formula & system & theory & remark & result \\
\hline
the aqueous equilibrium [Sb(OH)6]⁻ + C3H4O4 ⇌ [Sb(C3H2O4)(OH)4]⁻ + 2 H2O & ligand, in any protonation state: malonate & r2SCAN-D4/SMD//B3LYP-D4 with no outer waters & not checked against measurements, and ωB97M-V/SMD's mean absolute error on binding constants is 9.3 log units & log K value for the reaction at 25 °C 6.3 \\
amorphous InGaZnO4 generated with a cooling rate of 3 K/ps & O atom (bonded to 1 In, 2 Ga and 1 Zn; 3.74 Å from the defect) at an O vacancy (charge +2; the missing O was bonded to 3 Ga; nearest metals Ga at 1.6 Å, Ga at 2.1 Å, Ga at 2.7 Å, Ga at 2.7 Å and In at 3.2 Å) & LAK on r2SCAN geometries & such values missed their lab check; a learned potential made the glass; includes a lasting rearrangement of the glass & ¹⁷O C_Q -2.93 MHz \\